At the r²SCAN+rVV10 level, a Ni atom (bonded to 4 C, and to 3 Ru of the surface) of intact adsorbed NiCp2 on bare Ru(0001) (coverage 0.99 per nm²) (remark: partly dissociated, with a bond stretched by over 18%) shows a shortest Ni-C bond distance of 1.96 angstrom, a max. Ni-C bond distance of 2.27 angstrom, a closest Ni–Ru contact distance to the surface of 2.35 angstrom, a d_max(Ni–Ru) to the surface of 2.68 angstrom and a height z (z = 0 at the top heavy atom of the adsorbate-free surface) of 1.8 angstrom.
At the HSE06 on r²SCAN geometries level, a Zn atom (bonded to 4 O at 1.94 to 2.13 Å) (the lower in coupling of 2 such) in amorphous Ga-Zn oxide (Ga:Zn = 1:5) (defect-free, quenched sample 3) (remark: such values missed their lab check; a learned potential made the glass) shows a ⁶⁷Zn quadrupole coupling constant (C_Q) of 28.7 MHz.
At the HSE06 + transition-state theory with r²SCAN prefactors level, interstitial H in amorphous In-W oxide (In:W = 5:1) (165-atom sample no. 1) (remark: a learned potential made the glass; the activation energy is too high, to judge by measurements on In-Ga-Zn oxides) shows a base-10 logarithm of the defect diffusivity in cm²/s at 100 °C in the +1 charge state of -19.0, a base-10 logarithm of the defect diffusivity in cm²/s at 200 °C in the +1 charge state of -15.3, a base-10 logarithm of the defect diffusivity in cm²/s at 300 °C in the +1 charge state of -12.8 and a base-10 logarithm of the defect diffusivity in cm²/s at 400 °C in the +1 charge state of -11.1.
According to HISS + transition-state theory with r²SCAN prefactors, oxygen vacancy in amorphous indium–gallium–zinc oxide (In:Ga:Zn atomic ratio 1:2:1) (number of atoms: 171, sample index: 3) (remark: a learned potential made the glass; not checked against measurements; corrected for the glass's own relaxation) has a log10 D (cm²/s) at 100 °C, E_F at the CBM, with trapping in charge state 0 of -30.0, a log10 D (cm²/s) at 200 °C, E_F at the CBM, with trapping in charge state 0 of -24.2, a log10 D (cm²/s) at 300 °C, E_F at the CBM, with trapping in charge state 0 of -20.5 and a log10 D (cm²/s) at 400 °C, E_F at the CBM, with trapping in charge state 0 of -17.9.
According to r²SCAN on HSE06 geometries, a sulfur–vacancy defect pair (S(O)–V(O)) in low quartz (silica) (charge -1, spin 1/2, about C1 symmetry, nucleus: Si with 3 O at 1.66 to 1.68 Å and 1 Si at 2.37 Å, 2.37 Å from the atom with the most spin) (remark: a lower, rearranged state exists) has a N↑ − N↓ in the atom's Voronoi cell of 0.316 electrons.
According to r²SCAN+rVV10, amorphous Si2N2O with 1.7 NH2/nm², 3.4 OH/nm² and 3.4 NH/nm², after uptake of 5.1 HF/nm² (cell area 1.18 nm²) (remark: a rebuilt layer, which a real surface needn't reach; from a provisional projection; one patch of a glass that a learned potential made; the starting surface has a lower form) has an arithmetic mean of the H-N ICOHP over added H atoms bonded to 1 N of -8.90 eV and an ICOBI bond index of the H–N bonds, averaged over added H with N coordination number 1 of 0.85.
At the r²SCAN+rVV10 level, the reaction Si-H + H2S → Si-SH + H2 of one molecule with one Si-H bond in a-SiC:H (42 at.% H, Si40C44H60) (at one 1.49 Å bond picked for a low product, with the attacked Si bonded to 1 H and 3 C, and the leaving H to 1 Si, in the product) (remark: the glass is a bond-switching model) shows a net charge on the attacked Si by Bader partitioning of 2.74 e and a QTAIM charge of the molecule's S atom of -0.68 e.
At the ωB97X-D3(BJ) level, the gas-phase abstraction Ru(PhEt)(chd) + F → Ru(cyclo[CH2CHCHCHCHCH])(PhEt) + HF (PhEt: ethylbenzene, chd: 1,3-cyclohexadiene) shows a R_C–H (reacting bond in reactant 1) of 1.11 angstrom, a Mayer bond order in reactant 1 of the C–H bond involved in the reaction of 0.94, a Hirshfeld partial charge on the Ru atom of the first reactant of 0.32 e and a partial charge on the reacting carbon atom of the first reactant (Hirshfeld) of -0.08 e.
According to LAK on r²SCAN geometries, an O atom (bonded to 4 In; 3.19 Å from the defect) at an O vacancy (charge 0; the missing O was bonded to 2 In, 1 Ga and 1 Zn; nearest metals Ga at 1.4 Å, In at 2.0 Å, In at 2.2 Å, Zn at 2.6 Å and Ga at 3.2 Å) in In-Ga-Zn oxide (amorphous, 3:1:1 metal atomic ratio) (remark: such values missed their lab check; a learned potential made the glass; it may ionize in a larger cell) has a NQCC C_Q for ¹⁷O of -2.23 MHz.
According to harmonic transition-state theory on rev-vdW-DF2, the reaction Ir(MeCp)(cod)* → Ir(cyclo[CCH2CH2CHCHCH2CH2CH])(MeCp)* + H* on Ir(100) (cod: 1,5-cyclooctadiene) (remark: this method missed its lab check on barriers) has a log10 of the forward rate coefficient in s⁻¹ at 200 °C of 8.1, a log10 of the forward rate coefficient in s⁻¹ at 300 °C of 9.0, a log10 of the forward rate coefficient in s⁻¹ at 400 °C of 9.6 and a log10 of the reaction probability per incident gas molecule at 300 °C of 0.0.
At the ωB97M-V//ωB97X-D3(BJ) level, the reaction of GeCl4 with CH3C(O)OH to form GeCl3OC(CH3)(O) and HCl in the gas phase shows a Δ_rH(298 K) of 27.0 kJ mol⁻¹, a Gibbs free energy of the products relative to the reactants at 100 °C and 1 bar of 31.9 kJ mol⁻¹, a Gibbs free energy of the products relative to the reactants at 200 °C and 1 bar of 33.5 kJ mol⁻¹, a Gibbs free energy of the products relative to the reactants at 300 °C and 1 bar of 35.1 kJ mol⁻¹ and a Gibbs free energy of the products relative to the reactants at 400 °C and 1 bar of 36.6 kJ mol⁻¹.
According to PBEsol on r²SCAN geometries, one impact of a neutral 25 eV Ar atom on initially bare monoclinic HfO2(-111), after adding 10.7 HF per nm² (along the normal, aimed 0.1 Å from the highest Hf atom, closest distance of the line 1.08 Å to F 1.5 Å above the top and 1.79 Å to F 0.9 Å above the top, with the slab at 0 K, when the force on the projectile is greatest) (remark: not checked against measurements; one trajectory, not a mean) has a relative potential energy (reference: substrate at rest, projectile far from the surface) of 11.03 eV.
At the binary-encounter-Bethe (BEB) theory on G0W0 levels//ωB97X-D3(BJ) level, gaseous BMe2(NMe2) (name: (dimethylamino)dimethylborane) (remark: not checked against measurements) shows an electron energy at the ionization cross section maximum of 72 eV.
According to RPBE//r²SCAN+rVV10, the reaction Al(CH3)2* → AlCH3* + CH3(g) (desorption of a radical) at a surface As atom on otherwise bare InAs(110) (surface supercell of 1.57 nm²) (remark: not checked against measurements) has a desorption energy of 2.29 eV.
According to DFT-r2SCAN, MgZnO2 (Pmc2₁) with 3.12% In on the Zn site, 6.6×10²⁰ In atoms/cm³ (ordered alloy phase, periodic dopants in the neutral charge state, undoped r2SCAN lattice vectors, spin-orbit effects omitted) (remark: the same calculation in HSE06 missed its lab check) has a calculated bandgap shift of the undoped host with the same number of added electrons and a uniform compensating background of -0.014 eV, an absorption-edge upshift ΔE (undoped host + jellium, same electron concentration n) of 0.747 eV, a m*_opt (undoped host + jellium, same electron concentration) of 0.438 m_e and an unscreened plasma frequency of the undoped host with the same number of electrons in a jellium background of 1.44 eV.
At the HISS + transition-state theory with a kT/h prefactor level, an undercoordinated In with one dangling bond, two bonds to P and one to O near the interface of Al2O3-capped, In-terminated InP(001) (0.4 Å into the InP from interface 2, the lower cation-terminated (001) face of InP against Al2O3, total charge 0, reaction: In-H + H′2 → In-H′ + HH′) (remark: one path at one site in one model; not checked against measurements) shows a log10(k_forward [s⁻¹]), ZPE included, at 125 °C of 3.4 and a log10(k_forward [s⁻¹]), ZPE included, at 400 °C of 7.5.
At the r²SCAN-D4//ωB97X-D3(BJ) level, the gas-phase ion-pair formation e⁻ + Si(OMe)3(acac) → Si(OMe)2(acac)⁺ + OCH3⁻ + e⁻ (acac: acetylacetonato) (remark: not checked against measurements) shows a reaction threshold energy from thermochemistry at 0 K of 6.97 eV.
According to r²SCAN+rVV10 on r²SCAN geometries, interstitially incorporated Al in amorphous La2Hf2O7 (charge state +1, averaged over cells) (remark: not checked against measurements; a learned potential made the glass; charge or spin leaves the guest in some cells; a lower path may be missing) has a migration energy barrier to a distance of 10 Å, referenced to the lowest site of 2.52 eV.
At the HSE06 ΔSCF on r²SCAN+rVV10 geometries level, a Ti atom (in Cl3Ti; bonded to 3 Cl, and to 3 O of the surface) of the adsorbed product of the step O-H* + TiCl4 → O-TiCl3* + HCl on hydroxylated MgO(111), with 13.1 bridging OH per nm² (coverage 1.09 per nm²) (remark: its lab check passed, but had no case like this; its calibration, in a metal, may not carry over; the product may have lower forms; less sure, as electrons probably drifted into a level that the hole pulls down; less sure for a transition metal in a compound) shows a Ti 2p3/2 core-level binding energy (CLBE, from the surface's pre-adsorption vacuum level, aligned to one measured peak) of 460.54 eV.
At the DFT-HSE06 level, substitutional P on the Si site with added H near the SiO2/Si(001) interface (depth in Si = 2.7 Å, relative to interface 1) (remark: one site in one model; its depth differs with its charge) shows a net magnetic moment (spin only) in charge state +1 of 1 μ_B and a highest Hirshfeld atomic spin density, on Si, q = +1 of 0.43 μ_B.
According to ωB97M-V//r²SCAN+rVV10, a neutral Sb atom on As's site in clean AlAs (110) (surface supercell of 1.36 nm²) (remark: r2SCAN+rVV10 missed its lab check) has a surface segregation energy from the 6th atomic layer, negative if favorable of -0.40 eV, a total-energy difference E_2nd layer − E_6th layer of -0.05 eV, a segregation energy from the 6th to the 3rd atomic layer, negative if favorable of -0.10 eV and a segregation energy from layer 6 to layer 4, negative if favorable of -0.01 eV.
At the RPBE//rev-vdW-DF2 level, CH3CH(CH3)OH(ads) on I-precovered Mo(110) with an I areal density of 5.3 × 10^14 cm⁻² (A = 1.12 nm²) (remark: the same calculation in rev-vdW-DF2 missed its lab check on clean surfaces) shows a surface binding energy of the adsorbate, E_b (negative if bound) of 0.43 eV and a change in E_ads with respect to the pristine surface (positive = less strongly bound) of 0.56 eV.
According to binary-encounter-Bethe (BEB) theory on G0W0 levels//ωB97X-D3(BJ), gaseous WFCl3 (name: trichlorofluorotungsten) (remark: not checked against measurements) has a ⟨σ_ion v⟩ for Maxwellian electrons at kT_e = 2 eV of 3.9e-16 m³/s, a ⟨σ_ion v⟩ for Maxwellian electrons at kT_e = 3 eV of 3.2e-15 m³/s, a ⟨σ_ion v⟩ for Maxwellian electrons at kT_e = 5 eV of 2.1e-14 m³/s and a ⟨σ_ion v⟩ for Maxwellian electrons at kT_e = 10 eV of 1.1e-13 m³/s.
According to LAK on r²SCAN geometries, an O atom (bonded to 3 In and 1 Zn; 3.83 Å from the defect) at interstitial H (charge +1; as a hydroxyl; nearest metals In at 2.5 Å, In at 2.6 Å, In at 2.7 Å, In at 2.8 Å and In at 3.2 Å) in a-InZnO (In:Zn = 5:1) (remark: such values missed their lab check; a learned potential made the glass) has a NQCC C_Q for ¹⁷O of 2.70 MHz.